## Y2Te2S (R-3m)
rev-vdW-DF2 results
E_form: -1.6 eV/atom

## NdAlO3 (neodymium aluminum oxide) (Imma)
r2SCAN results
E_form: -3.6 eV/atom
measured: NdAlO3 (perovskite, R-3c): formation enthalpy -1794.1 kJ/mol (298 K)

## arsenolite (As4O6) (Fd-3m)
r2SCAN+rVV10 results
E_form: -1.3 eV/atom
measured: formation enthalpy -314 kcal/mol (octahedral, 298 K)

## Cd9Te7Se2 (F-43m)
r2SCAN+rVV10 results
E_form: -0.5 eV/atom